Computed values

cubic diamond (carbon), platinum substitutional (Pt_C), charge -2, spin 1, about C3v symmetry, nucleus: C with 4 C at 1.48 to 1.56 Å and 1 Pt at 2.52 Å, 2.52 Å from the atom with the most spin, mean of 3 alike
functional: HSE06
remark: the ground state is unsure
¹³C isotropic hyperfine parameter a_iso: 7.25 MHz
b(¹³C) (where A∥ = a + 2b): 0.58 MHz
Voronoi spin population of the atom: 0.021 electrons
s contribution to the site's PAW-sphere spin magnetisation: 0.002 electrons
p-orbital spin population in the atom's PAW sphere: 0.002 electrons